Task: estimate the r²SCAN result for La4CoNi3 (Pmm2, orthorhombic).
Answer: mean Bader basin volume (La) 24.1 Å³, mean Bader basin volume (Co) 21.2 Å³ and mean Bader basin volume (Ni) 21.2 Å³